Calculated properties

Compound	Symmetry	System	Method	Remark	Result
IrAsTe	#198	-	PBEsol	-	volume 20 Å³ per atom
Y6Ga2Al	#189	neutral Al_Y (11-fold site), 27 atoms per supercell, pure elements as reference	SOGGA	doubtful: it includes the strain energy of another functional's geometry	defect formation energy 0.8 eV